Computed values

zinc-blende InP (space group F4̄3m), Ta_In center, charge +2, atom: P with 1 Ta at 2.40 Å and 3 In at 2.65 Å, 2.4 Å from the defect by HSE06 ΔSCF on r²SCAN geometries (remark: such values missed their lab check, which had only other elements; one k-point can split like atoms by about 0.3 eV) → P 2p core-level binding energy shift from the defect-free crystal 0.70 eV